Simulation summary

At the PBEsol+D3(BJ) level, MgZnS2 (R3m) shows a theoretical bandgap energy of 2.60 eV.

At the HISS level, Ca2ScNbO6 (Fm-3m) shows a theoretical bandgap energy of 5.08 eV.

According to rVV10, TaPt2S3Te2Se (Cm) has an atomic volume of 22.8 Å3/atom.

At the DFT-r2SCAN level, Ge7C (Pm) shows a minimum optical phonon frequency ω_min at the Γ point (imaginary modes negative) of 58.57 cm^-1.

According to DFT-PBEsol, LiLuS2 (I41/amd) has a bulk elastic modulus of 62 GPa.

According to DFT-PBEsol, MgZnCd2S2Se2 (Pm) has an electron effective mass m* of 0.13 m₀.

According to DFT (LDA), TiTa2C3 (Immm) has a DOS within ~0.2 eV of E_F of 0.299 states/eV per atom.

At the mBEEF level, ZrPdNiAl (F-43m) shows an atomic volume of 15.2 Å3/atom.